Calculated properties

At the rMS-RPBEl level, Y5Mo2O12 (space group C2/m) (+3% uniaxial strain along [100]) shows a net magnetization of 0.05 μB per atom.

According to AM05, Co3Ga4Mn (space group P4/mmm, No. 123) has a net magnetization of 0.30 μB per atom.